Q: What does r²SCAN give for a free-standing 0.45 nm thick (101) film of Al3Hf (space group I4/mmm) (D022 structure, 5 atomic layers, both faces Al-terminated and cut 0.90 Å above the next Al layer, 300 K, current along [010]) (remark: not checked against measurements)?
A: The ballistic conductance per width (Fermi level shifted by -0.2 eV) is 2.81 G₀/nm, the ballistic conductance per width (Fermi level shifted by -0.1 eV) is 3.37 G₀/nm, the ballistic conductance per width (Fermi level shifted by +0.1 eV) is 5.31 G₀/nm and the ballistic conductance per width (Fermi level shifted by +0.2 eV) is 5.25 G₀/nm.

Task: estimate the LAK with a full core hole on r2SCAN geometries result for the mean spectrum of 8 random O atoms in amorphous InGaZnO_x (In/Ga/Zn molar ratio 1/3/6) (sample 6, generated by quenching, no defect introduced, smeared by 1 eV, energy axis anchored to the peak position measured for ZnO) (remark: not checked against measurements; a learned potential made the glass).
Answer: peak cross-section of the O K-edge absorption (the only peak) 0.99 Mb

Task: estimate the vdW-DF2 result for SiH2(NEt2)2 adsorbed on bare TiN(111), ending in Ti (coverage 0.68 per nm², intact) (remark: the same calculation in r2SCAN+rVV10 missed its lab check; at best metastable, as a reacted form is lower in r2SCAN+rVV10).
Answer: adsorption energy (negative if bound) -2.19 eV

Task: estimate the binary-encounter-Bethe (BEB) theory on G0W0 levels//ωB97X-D3(BJ) result for gaseous Pd(O2CH)2 (name: bis(formato)palladium) (remark: not checked against measurements).
Answer: electron-impact ionization rate coefficient (Maxwellian electrons, kT = 2 eV) 2.4e-16 m³/s, electron-impact ionization rate coefficient (Maxwellian electrons, kT = 3 eV) 2.3e-15 m³/s, electron-impact ionization rate coefficient (Maxwellian electrons, kT = 5 eV) 1.6e-14 m³/s and electron-impact ionization rate coefficient (Maxwellian electrons, kT = 10 eV) 9.3e-14 m³/s

Task: estimate the HSE06 result for an O vacancy with 2 N in place of 2 O beside it near the interface of amorphous HfO2 on amorphous In2O3 (2.0 Å into the amorphous HfO2 from interface 1) (remark: one site in one model; shallow levels aren't counted; the defect moves or rebonds away from this site; a nearby site is lower; a lower state of another sort isn't counted; a more oxidized form may be more stable).
Answer: stable charge with the Fermi level at the VBM of amorphous In2O3 6 e

Q: What does transition-state theory on r2SCAN+rVV10 give for a Sb adatom on Cu(110) (remark: this method missed its lab check on barriers; the prefactor is assumed, and may be tenfold off)?
A: The rate per path of exchange with a surface atom (25 °C) is 950 s⁻¹, the rate per path of exchange with a surface atom (100 °C) is 69000 s⁻¹, the rate per path of exchange with a surface atom (250 °C) is 9.3e+06 s⁻¹ and the rate per path of exchange with a surface atom (400 °C) is 1.4e+08 s⁻¹.

Task: estimate the harmonic transition-state theory on r2SCAN+rVV10//rev-vdW-DF2 result for the reaction Ir(C2H4)2(Cp)* → Ir(C2H4)2* + (Cp)* on Ir(111) precovered with 5.0 O per nm² (A = 1.61 nm²) (remark: the same calculation in rev-vdW-DF2 missed its lab check on clean surfaces' barriers; any barrier to entering the layer is left out; the saddle is mainly another motion than the bond's breaking; may be too fast, as any rise to the separated fragments isn't counted).
Answer: log10 of the reaction probability per collision from the gas (300 °C, if the layer doesn't block it) -2.3

Q: What does HISS give for interstitial O near the interface of Al2O3 on cation-terminated In0.5Ga0.5As(001) (0.7 Å into the In0.5Ga0.5As from interface 2, the lower cation-terminated (001) face of In0.5Ga0.5As against Al2O3, bonded to 1 As + 1 In at charge +2, bonded to 1 Al + 1 Ga + 1 In at charge -2, Fermi level at the VBM of In0.5Ga0.5As, against O2 molecules) (remark: one site in one model; not checked against measurements)?
A: The formation energy (charge +2) is -0.47 eV, the formation energy (charge +1) is -0.99 eV and the formation energy (charge 0) is -1.47 eV.

Task: estimate the RPBE//rev-vdW-DF2 result for CHCHCHC(ads) → CHCHCH(ads) + C(ads) on Rh(100).
Answer: activation barrier from the adsorbed reactant 0.77 eV

Q: What does DD-r2SCAN give for Na_Al in aluminium nitride (AlN) (spin magnetic moments of 2 and 3 μB in charge states +2 and +1, respectively) (remark: the spin is unsure; may be a broken-symmetry spin state)?
A: The transition level above valence band (+2/+1) is 0.65 eV and the transition level below conduction band (+2/+1) is 6.00 eV.

Task: estimate the r²SCAN result for Nb on Al's site in Ti2AlN (space group P63/mmc) (remark: not checked against measurements).
Answer: solution energy (against bulk Nb and bulk Al) 1.13 eV

Task: estimate the HSE06 on r2SCAN geometries result for an O atom (of a hydroxyl; neighbours Ga at 1.90 Å (which has 4 O), Ga at 1.94 Å (4 O); H at 0.979 Å; 0.98 Å from the defect) at interstitial H (charge +1; as a hydroxyl; nearest metals Ga at 2.4 Å, Ga at 2.4 Å, Ga at 3.0 Å, Ga at 3.1 Å and In at 3.4 Å) in non-crystalline In-Ga oxide of metal composition In:Ga = 1:2 (remark: such values missed their lab check; a learned potential made the glass).
Answer: quadrupole coupling C_Q of ¹⁷O 8.44 MHz and field-gradient asymmetry η 0.45

Task: estimate the DD-PBE0 on HSE06 geometries result for the Ga_Mg–N_O pair in magnesium monoxide (MgO) (charge -1, spin 1/2, about C4v symmetry, nucleus: Ga with 1 N at 1.90 Å and 4 O at 2.22 Å, part of the defect and with the most spin) (remark: this charge is never the stable one).
Answer: quadrupole coupling eQVzz/h of ⁶⁹Ga -68.1 MHz and net spin on the atom (in its Voronoi cell) 0.422 electrons

Task: estimate the r2SCAN + a Boltzmann size-effect model result for Lu2Ni2Al (space group Immm) ((101) top surface, current in that plane and perpendicular to [11-1], single crystal with fully diffuse surfaces) (remark: not checked against measurements; its bulk resistivity comes from a calculation that missed its lab check).
Answer: thin-film resistivity at 295 K (5 nm thick) 71.3 μΩ cm, thin-film resistivity at 295 K (10 nm thick) 55.1 μΩ cm and thin-film resistivity at 295 K (20 nm thick) 46.4 μΩ cm

Q: What does PBEsol give for Ni_Hf in monoclinic hafnium(IV) oxide (space group P2₁/c, monoclinic) (-2 charge state with 2 unpaired e⁻)?
A: The distance from Ni to O (the nearest O) is 1.95 Å, the stretching force constant between Ni and O (the nearest O) is 5.9 eV/Å², the distance from Ni to O (the 2nd nearest O) is 2.01 Å, the stretching force constant between Ni and O (the 2nd nearest O) is 4.3 eV/Å², the distance from Ni to O (the 3rd nearest O) is 2.07 Å and the stretching force constant between Ni and O (the 3rd nearest O) is 1.1 eV/Å².

Q: What does LDA give for Hf₀.₅Zr₀.₅O₂ in the tetragonal P42/nmc phase with 6.25% lanthanum and 3.12% tungsten substitution on the cation sublattice (fully relaxed, single Zr₁₅Hf₁₄La₂WO₆₄ SQS) (remark: not checked against measurements)?
A: The shortest edge of the pseudocubic cell is 5.060 Å, the middle edge of the pseudocubic cell is 5.063 Å and the longest edge of the pseudocubic cell is 5.140 Å.

Task: estimate the PBEsol result for polar orthorhombic (Pca21) HfO2 with Sc on 3.12% of the cation sites and P on 3.12% of the cation sites (stress-free, one quasi-random Hf30ScPO64 cell, uniform polarization reversal with oxygen crossing the cation planes, through Pbcm) (remark: the same calculation in r2SCAN+rVV10 missed its lab check; real films switch at far lower fields).
Answer: intrinsic coercive field from the path's steepest slope (forward) 31.7 MV/cm and intrinsic coercive field from the path's steepest slope (backward) 34.5 MV/cm

Q: What does r²SCAN give for the Sc_Y–V_Y pair in cubic yttrium sesquioxide (in the lowest-energy configuration along its migration path) (remark: a rival form or path lies close; not checked against measurements)?
A: The lowest principal value of the elastic dipole (positive if it expands the crystal) (charge -3, Fermi level at the valence band top) is 0.8 eV, the middle principal value of the elastic dipole (positive if it expands the crystal) (charge -3, Fermi level at the valence band top) is 2.7 eV and the highest principal value of the elastic dipole (positive if it expands the crystal) (charge -3, Fermi level at the valence band top) is 12.3 eV.

Q: What does r2SCAN+rVV10//rev-vdW-DF2 give for the reaction HCOOH* → HCO* + OH* on Ru(10-15) precovered with 1.2 dmbd per nm² (1.69 nm² cell, dmbd: 2,3-dimethylbutadiene) (remark: the same calculation in rev-vdW-DF2 missed its lab check on clean surfaces' barriers; the clean surface's cell may differ in width)?
A: The energy of the transition state less that on the clean surface, both relative to the gas is -0.02 eV.

Task: estimate the PBEsol ΔSCF on HSE06 geometries result for an O atom (bonded to 3 Al at 1.77 to 1.86 Å; 3.1 Å from the defect's centre; 3.0 Å into the amorphous Al2O3 from the interface at the Si face (0001) of 4H-SiC) at an O vacancy (charge +2; 2.9 Å into the amorphous Al2O3 from the interface at the Si face (0001) of 4H-SiC) in a stack of Al2O3 on 4H-SiC(0001) (remark: atoms' shifts narrowly missed their lab check; one small model of the interface; includes a wider rearrangement of the stack; atoms move off their sites).
Answer: core-level O 1s binding-energy shift (relative to the same atom without the defect) 1.92 eV, initial-state part of the O 1s shift (relative to the same atom without the defect) 1.63 eV and final-state (screening) part of the O 1s shift (relative to the same atom without the defect) 0.29 eV

Task: estimate the PBEsol (partly with r2SCAN force constants) + T-matrix and Boltzmann transport result for Fᵢ in corundum (aluminum(III) oxide) (+1 charge state, 1 × 10²⁰ defects per cm³, excluding phonon scattering by free carriers) (remark: the same calculation in r2SCAN missed its lab check on dopants that give free carriers; the defect's scattering is probably a little low; may not be converged in the phonon mesh).
Answer: lattice thermal conductivity at 300 K (perpendicular to c) 27.4 W/(m K) and lattice thermal conductivity at 300 K (along c) 28.8 W/(m K)

Task: estimate the r2SCAN+rVV10 result for ZB GaN containing 4.17% strontium and 4.17% titanium (cation basis) (fully relaxed, single Ga₄₄Sr₂Ti₂N₄₈ SQS) (remark: not checked against measurements).
Answer: energy relative to the wurtzite phase 35.2 meV per formula unit

Task: estimate the HSE06 result for Tc_Ti in rutile (titanium(IV) oxide) (charge -2, spin 3/2, about Cs symmetry, nucleus: Ti with 6 O at 1.87 to 2.02 Å, 3.56 Å from the atom with the most spin) (remark: this charge is never the stable one).
Answer: net spin on the atom (in its Voronoi cell) 0.103 electrons, net s spin on the atom (in its PAW sphere) 0.002 electrons, net p spin on the atom (in its PAW sphere) 0.001 electrons and net d spin on the atom (in its PAW sphere) 0.103 electrons

Q: What does r²SCAN give for substitutional Be on the Ni site in amorphous Ni₅₀Ta₅₀ (mean across local environments, one per site) (remark: a learned potential made the glass)?
A: The magnetic moment of Be is 0 μB and the distance from Be to its nearest atom is 2.23 Å.

Q: What does PBE0-D3(BJ)/SMD//B3LYP-D4 give for Si–N bond cleavage by aqueous OH⁻ in the silicon nitride cluster model Si(NH₂)₂(OH)-NHSiH₃ (microsolvated by 2 extra waters, 1 mol/L etchant, associative route) (remark: this method missed its lab check; ωB97M-V's Si-N barriers are far below those from measured etch rates)?
A: The Gibbs energy barrier at 25 °C (largest rise from the reactants or any minimum reached first) is 67.7 kJ/mol and the log10 of the Eyring rate per bond in s⁻¹ (25 °C, 1 mol/L of etchant) is 0.9.

Task: estimate the r2SCAN+rVV10 result for the ligand transfer F* + TiBr4 → Br* + TiFBr3, which hands Br to a top Zn atom (originally bonded to 4 F and 1 O) on fluorinated wurtzite ZnO(10-10), with 11.9 F per nm² (1.34 nm² cell) (remark: the surface is metastable, as it has a lower form).
Answer: Br-Zn distance at the transition state (a bond that the reaction forms) 2.44 Å, Ti-F distance at the transition state (a bond that the reaction forms) 1.90 Å, Ti-Br distance at the transition state (a bond that the reaction breaks) 2.73 Å, F-Zn distance at the transition state (a bond that the reaction breaks) 2.68 Å and lower bound on the transition state's imaginary frequency 30 cm-1

Q: What does LAK on r2SCAN geometries give for an In atom (bonded to 4 O; to 5 O without the defect; 3.34 Å from the defect) at two interstitial H from a split H2 (charge 0; as one H on metal and a hydroxyl; the metals nearest to either H are In at 1.7 Å, In at 2.7 Å, In at 2.8 Å, In at 2.9 Å and In at 3.2 Å) in amorphous In2O3 (remark: such values missed their lab check, which had only other elements; a learned potential made the glass; includes a lasting rearrangement of the glass)?
A: The quadrupole coupling C_Q of ¹¹⁵In is 289 MHz.

Task: estimate the r²SCAN result for Hf on Zr's site next to Si on Zr's site in monoclinic ZrO2 (space group P21/c) (charge -1, C1 symmetry, local vibrational mode: the highest of 2, mainly a stretch of O-Si).
Answer: share of the mode's kinetic energy (on an O 1.66 Å from the defect's Si) 0.67, share of the mode's kinetic energy (on the defect's Si) 0.18 and share of the mode's kinetic energy (on an O 1.69 Å from the defect's Si) 0.07

Task: estimate the DD-PBE0 on HSE06 geometries result for the Si_In–V_In pair in indium monophosphide (InP) (charge -1, spin 1/2, about C1 symmetry, nucleus: P with 4 In at 2.56 to 2.60 Å, 4.05 Å from the atom with the most spin).
Answer: net spin on the atom (in its Voronoi cell) 0.043 electrons

Q: What does ωB97M-V//ωB97X-D3(BJ) give for the gas-phase dissociative ionization e⁻ + Ti(SiMe3)(OMe)3 → Ti(SiMe3)(OMe)2 + OCH3⁺ (rearranged) + 2 e⁻ (remark: not checked against measurements)?
A: The thermochemical threshold energy at 0 K is 11.51 eV.

Task: estimate the HSE06 result for S on O's site next to interstitial H in beta-Ga2O3 (space group C2/m) (on the O site with 3 Ga neighbours at a mean 1.91 Å, net spin 1 μB at charge +2 and 0 μB at charge +1) (remark: one charge is never the lowest (negative U); the pair isn't bound at some charges).
Answer: mass-weighted displacement ΔQ between the charge states (+2/+1) 2.58 amu^½ Å and largest displacement of an atom between the charge states (+2/+1) 0.21 Å

Task: estimate the rev-vdW-DF2 result for the band of the symmetric Mo-O stretch of O bonded to Mo (one mode per cell) at the reacting site before the step O-H* + O-MoO2Cl* → (O)2MoO2* + HCl (earlier: MoO2Cl2 binds at O-H and loses Cl as HCl) on amorphous InGaZnO4 with 6.9 OH per nm² (1.2 nm² cell) (remark: such values missed their lab check in r2SCAN+rVV10; one small patch, and a learned potential made the glass).
Answer: harmonic wavenumber 954 cm-1